First-principles data

MoSeTe (P6₃mc, hexagonal), freestanding sheet, 4 layers by rev-vdW-DF2 => mean distance to the nearest neighbour 2.610 Å, height between the outermost atoms 23.75 Å, mean spacing of the layers 6.755 Å
FeCo₃, thin (001)-oriented layer, about 8 Å thick ({111} on the underlying cubic axes), with Al for the outermost Fe by PBEsol => mean distance to the nearest neighbour 2.425 Å, height between the outermost atoms 6.326 Å, distance from a replaced site to the nearest atom of the rest of the film 2.466 Å
NbWS₃Se (Cm, monoclinic), freestanding sheet, 2 layers by PBE+D3(BJ) => mean distance to the nearest neighbour 2.440 Å, height between the outermost atoms 9.387 Å, mean spacing of the layers 5.999 Å
L10 PtNi (P4/mmm), (110) surface, 5.7 Å film by PBEsol => mean distance to the nearest neighbour 2.550 Å, distance between the film's outermost nuclei 3.727 Å, shortest distance between two atoms 2.528 Å
NaLiGa2Te4 (I-4), (100) surface, 10.1 Å film by PBEsol => mean distance to the nearest neighbour 2.647 Å, distance between the film's outermost nuclei 10.07 Å, shortest distance between two atoms 2.515 Å
W₂Mo(001) surface (I4/mmm, tetragonal), 14.2 Å film by PBEsol => mean distance to the nearest neighbour 2.673 Å, distance between the film's outermost nuclei 12.24 Å, shortest distance between two atoms 2.614 Å
ThGeTe(100) surface (I4/mmm, tetragonal), 4.2 Å film by r²SCAN => mean distance to the nearest neighbour 2.924 Å, distance between the film's outermost nuclei 3.831 Å, shortest distance between two atoms 2.726 Å
FeB-type titanium monosilicide(010) surface (Pnma, orthorhombic), 7.2 Å film by PBEsol => mean distance to the nearest neighbour 2.437 Å, distance between the film's outermost nuclei 5.635 Å, shortest distance between two atoms 2.350 Å
Sb₄S₃Te₃(010) surface (C2/m, monoclinic), 6.1 Å film by PBE => mean distance to the nearest neighbour 2.608 Å, distance between the film's outermost nuclei 4.349 Å, shortest distance between two atoms 2.357 Å
SrAlGe(112̄0) surface (P6̄m2, hexagonal), 6.5 Å film by PBE => mean distance to the nearest neighbour 2.761 Å, distance between the film's outermost nuclei 4.543 Å, shortest distance between two atoms 2.474 Å
ZrTiGe2Si2 (F222), (110) surface, 4.4 Å film by PBE => mean distance to the nearest neighbour 2.566 Å, distance between the film's outermost nuclei 2.972 Å, shortest distance between two atoms 2.493 Å
anti-CdI2-type silver(I) oxide(112̄0) surface, 12.8 Å film by PBE => mean distance to the nearest neighbour 2.287 Å, distance between the film's outermost nuclei 11.14 Å, shortest distance between two atoms 2.248 Å
CaCdI₄ (P2/m, monoclinic), freestanding sheet, 4 layers by PBE+D3(BJ) => mean distance to the nearest neighbour 3.037 Å, height between the outermost atoms 24.32 Å, mean spacing of the layers 6.905 Å
Mg₃SSe₂(100) surface (I4̄m2, tetragonal), 8.3 Å film by PBEsol => mean distance to the nearest neighbour 2.461 Å, distance between the film's outermost nuclei 6.573 Å, shortest distance between two atoms 2.383 Å
ScVAs₂Br₂ (Pm, monoclinic), freestanding sheet, 1 layer by PBE+D3(BJ) => mean distance to the nearest neighbour 2.502 Å, height between the outermost atoms 3.404 Å, lattice constant a 3.554 Å, lattice constant b 6.336 Å
Ga₃Al₂P₅(112̄0) surface (R3m, rhombohedral), 3.9 Å film by PBEsol => mean distance to the nearest neighbour 2.287 Å, distance between the film's outermost nuclei 2.355 Å, shortest distance between two atoms 2.282 Å